First-principles data

| Crystal | Space group | Theory | Remark | Result |
|---|---|---|---|---|
| Sr4SbAsBr2 | P2/m | HSE06 hybrid DFT | - | calculated smallest direct band-gap energy Eg,dir 1.62 eV; calculated band gap in the presence of spin-orbit coupling 1.53 eV; calculated Eg^dir (with SOC) 1.53 eV |
| C3H5N3O5Sr | Ima2 | r2SCAN+rVV10 | - | density-of-states mass of conduction electrons 11 m_0; effective density of states in the conduction band at 300 K 8.8e+20 cm^-3; energy separation to the next conduction band 0.35 eV; hole effective mass 12 m_0; hole DOS effective mass 15 m_0; 300 K effective density of valence-band states NV 1.5e+21 cm^-3 |
| Rb5AuCl4 | I4/mmm | r2SCAN with spin–orbit coupling | - | Eg (r2SCAN+SOC) 3.06 eV |
| Mg2SbH | P21/m | r2SCAN meta-GGA | - | density-of-states mass of conduction electrons 1.2 m_0; effective density of states in the conduction band at 300 K 3.4e+19 cm^-3; energy separation to the next conduction band 0.00 eV; hole effective mass 0.37 m_0; hole DOS effective mass 0.97 m_0; 300 K effective density of valence-band states NV 2.4e+19 cm^-3 |
| Ca5Co2Sc2O12 | C2 | r2SCAN+U | - | number of 3d electrons per cobalt atom in filled states 6.9; VBM-referenced center of mass of the occupied Co 3d partial DOS -3.42 eV; number of 3d electrons per scandium atom in filled states 1.3; VBM-referenced center of mass of the occupied Sc 3d partial DOS -2.34 eV; number of 2p electrons per oxygen atom in filled states 5.1; VBM-referenced center of mass of the occupied O 2p partial DOS -1.94 eV |
| V2CoNi | P4/mmm | r2SCAN meta-GGA | - | max. atomic-sphere spin moment ms 1.04 Bohr magnetons |
| Ti8CoNi3 | P4/mmm | r2SCAN meta-GGA | - | ρλ along the worst axis 45.6 ×10⁻¹⁶ Ω m² |
| Ca2Pd4InSi3 | P-4m2 | r2SCAN meta-GGA | - | hyperbolic spectral bandwidth Δ(ħω) 0.00 eV; average interband ε₂ between 800 and 2500 nm 39 |
| Y6ZrS8 | Fm-3m | r2SCAN meta-GGA | - | average volume per atom 21.9 Å³ per atom |
| K3AgCr2O8 | P-3m1 | r2SCAN meta-GGA | - | number of 2p electrons per oxygen atom in filled states 4.8; VBM-referenced center of mass of the occupied O 2p partial DOS -2.67 eV |
| Nb2W3Mo2 | C2/m | r2SCAN meta-GGA | metallic, and in good metals electrons carry most of the heat | Pugh's ductility index (B/G) 2.32; longitudinal wave speed cL 5.53 km s⁻¹; transverse speed of sound 2.89 km s⁻¹; average sound velocity 3.24 km s⁻¹; Debye temperature (ΘD) 380 K; κ_min 0.98 W m-1 K-1 |
| La3BeVS7 | P63 | r2SCAN meta-GGA | - | width of the fully spin-polarized energy window below the VBM 0.30 eV; energy separation between the spin-up and spin-down conduction band minima 0.51 eV |